First-principles data

Formula	Space group	Functional	Result
Hf2ZrC2	R-3m	the bands' velocities (r²SCAN, with PBEsol's spin-orbit correction)	plasma energy in r2SCAN 3.54 eV
Y2Ni3Si5	Ibam	DFT (r2SCAN)	plasma energy in r2SCAN 3.37 eV; resistivity at 300 K of a square wire 8 nm wide in r2SCAN 37.0 μΩ cm; phonon-limited resistivity at 77 K by Ziman's formula in r2SCAN 2.50 μΩ cm; Drude lifetime of the electrons at 300 K 18.6 fs; rise of the phonon-limited resistivity with temperature at 300 K in r2SCAN 0.398 % per K; ratio of the highest to the lowest resistivity by direction in r2SCAN 1.85
CuGaLi₂	#216	DFT (r2SCAN)	plasma energy in r2SCAN 7.98 eV; resistivity at 300 K of a square wire 8 nm wide in r2SCAN 17.2 μΩ cm; phonon-limited resistivity at 77 K by Ziman's formula in r2SCAN 1.02 μΩ cm; Drude lifetime of the electrons at 300 K in r2SCAN 10.9 fs; rise of the phonon-limited resistivity with temperature at 300 K in r2SCAN 0.380 % per K; ratio of the highest to the lowest resistivity by direction in r2SCAN 1.00
B₂NbTi	#38	DFT (r2SCAN)	plasma energy in r2SCAN 4.77 eV; resistivity at 300 K of a square wire 8 nm wide in r2SCAN 13.4 μΩ cm; phonon-limited resistivity at 77 K by Ziman's formula in r2SCAN 0.68 μΩ cm; Drude lifetime of the electrons at 300 K in r2SCAN 15.9 fs; rise of the phonon-limited resistivity with temperature at 300 K 0.483 % per K; ratio of the highest to the lowest resistivity by direction in r2SCAN 3.29